DFT results

formula, symmetry, case, method, remark, ionization potential (IP) [eV]
GeSb2Se2Te2, R3m, "sheet, 2 layers", rev-vdW-DF2, doubtful, 5.2
Janus PtSSe, P3m1, "sheet, 2 layers", LDA, doubtful, 5.8
Al3N2As(11-20) surface, P3m1, 8.2 Å film, PBEsol, -, 4.2
aluminum gallium arsenide AlGaAs2, Cm, "(010) surface plane, 17.9 Å film", r2SCAN, -, 5.4